First-principles data

| Formula | Symmetry | Case | Theory | Remark | Defect formation enthalpy ΔHf [eV] |
|---|---|---|---|---|---|
| SnGeSeTe | R3m | neutral Sn-on-Ge antisite, 28-atom cell, from the pure elements | DFT (LDA) | doubtful: it includes the strain energy of another functional's geometry | -0.35 |
| TaAs | P-6m2 | neutral B interstitial, 36-atom cell, As-rich | rev-vdW-DF2 | doubtful: it includes the strain energy of another functional's geometry | 2.38 |
| PdTa2S6 | C2/m, no. 12 | neutral S vacancy (site 2 of 3), 27-atom cell, from the pure elements | PBE+D3(BJ) | - | 2.80 |
| Pt2Pd | P-3m1 | neutral Pd-on-Pt antisite, 27-atom cell, Pd-rich | DFT-PBE | - | -0.06 |
| rhodium sesquioxide (Rh2O3) | R-3c, no. 167 | neutral O vacancy, 40-atom cell, Rh-rich | DFT-PBEsol | - | 1.66 |
| ordered Sn0.125Si0.875 | P-43m, no. 215 | neutral Si vacancy (next to 4 Si), 32-atom cell, Si-rich | DFT-PBE | - | 2.62 |
| AlGaIn2N4 | I-4, no. 82 | neutral In antisite on the Ga site, 32-atom cell, from the pure elements | PET-MAD-S 1.6 (machine-learned potential) | - | 1.37 |
| Al4NiCoRu2 | R-3m, no. 166 | neutral Ni antisite on the Co site, 32-atom cell, from the pure elements | DFT-PBEsol | - | -0.16 |
| ordered Mg0.5Zn0.5Ag3 | P4/mmm, no. 123 | neutral Zn antisite on the Mg site, 32-atom cell, from the pure elements | DFT (r2SCAN) | - | 0.52 |
| HfSnPtSe6 | P3m1 | neutral Sn-on-Se antisite (site 5 of 6), 36-atom cell, from the pure elements | MACE-MPA-0+D3(BJ) (machine-learned potential) | - | 0.98 |
| BNbO4 | I41/amd | neutral B vacancy, 36-atom cell, from the pure elements | DFT (r2SCAN) | doubtful: it includes the strain energy of another functional's geometry | 11.74 |
| gallium(III) arsenide (GaAs) | P3m1, no. 156 | neutral Ga vacancy, 36-atom cell, Ga-rich | WC | doubtful: it includes the strain energy of another functional's geometry | 2.83 |
| Zn2CdS2Se | I-4m2, no. 119 | neutral Cu interstitial, 30-atom cell, from the pure elements | DFT-PBEsol | - | 2.30 |
| CuAu-ordered GaP0.5As0.5 | - | neutral Ga vacancy, 32-atom cell, from the pure elements | DFT-PBEsol | - | 3.73 |
| HfZr2TiN4 | Pmm2 | neutral Zr-on-Hf antisite, 32-atom cell, from the pure elements | MACE-MPA-0 (machine-learned potential) | - | 0.29 |
| GaAuGeTe4 | I-4, no. 82 | neutral Te antisite on the Au site, 35-atom cell, from the pure elements | SevenNet-l3i5 (machine-learned potential) | - | 1.08 |
| Ga2In2As3P | Fmm2, no. 42 | neutral As antisite on the P site, under -1% of biaxial strain in the (010) plane ({100} on the underlying tetragonal axes), 32-atom cell, from the pure elements | PBE+D3(BJ) | - | 0.23 |
| rock-salt tin monotelluride | - | neutral Te antisite on the Sn site, 32-atom cell, Sn-rich | PET-MAD-S 1.6 (machine-learned potential) | - | 1.76 |
| Mg2Cd4S3Se3 | P-3m1, no. 164 | neutral Se vacancy (site 2 of 2), 36-atom cell, from the pure elements | PET-OMat-S (machine-learned potential) | - | 1.83 |
| Ge2PbC3 | P3m1, no. 156 | neutral Cu interstitial, 24-atom cell, from the pure elements | PET-OMat-S (machine-learned potential) | - | 2.96 |
| cobalt sulfoantimonide (CoSbS) | P2_13, no. 198 | neutral S self-interstitial, 24-atom cell, from the pure elements | LAK | doubtful: it includes the strain energy of another functional's geometry | 4.65 |
| C15 Fe2Hf | Fd-3m, no. 227 | neutral Fe vacancy, 24-atom cell, Fe-rich | DFT-PBEsol | doubtful: it includes the strain energy of another functional's geometry | 3.27 |
| ordered Sn0.2Si0.8C | Cm, no. 8 | neutral Cu interstitial, 30-atom cell, from the pure elements | DFT-PBE | doubtful: it includes the strain energy of another functional's geometry | 5.33 |
| stannite copper cadmium germanium selenide | - | neutral Ge vacancy, 32-atom cell, from the pure elements | r2SCAN+D3(BJ) | doubtful: it includes the strain energy of another functional's geometry | 2.89 |
| PdPtSi | P31m, no. 157 | neutral Si vacancy (next to 6 Pd and 3 Pt), 27-atom cell, from the pure elements | PET-OMat-S (machine-learned potential) | - | 2.48 |
| ordered GeS0.5Te0.5 | Cm, no. 8 | neutral Te vacancy, 36-atom cell, from the pure elements | RPBE | doubtful: it includes the strain energy of another functional's geometry | 1.73 |
| lithium fluoride (LiF) | I4/mmm, no. 139 | neutral Li vacancy, under +0.5% of biaxial strain in the (001) plane, 32-atom cell, F-rich | SevenNet-0+D3(BJ) (machine-learned potential) | - | 0.07 |
| La3Al11 | C2/m | neutral Al vacancy (10-fold site), 28-atom cell, Al-rich | DFT (r2SCAN) | - | 1.06 |
| TiRuIr2O8 | Cmm2 | neutral Ir vacancy (site 2 of 2), 24-atom cell, from the pure elements | DFT-PBE | - | 2.55 |
| WTaTi | Imma, no. 74 | neutral W antisite on the Ta site, 36-atom cell, from the pure elements | PET-OMat-S (machine-learned potential) | - | 0.64 |
| GaIn3P2As2 | Pm, no. 6 | neutral P self-interstitial, 32-atom cell, from the pure elements | MACE-MPA-0 (machine-learned potential) | - | 1.22 |
| hafnium disulphide (HfS2) | - | neutral Hf vacancy in a sheet, 36-atom cell, S-rich | MACE-MPA-0 (machine-learned potential) | - | 3.56 |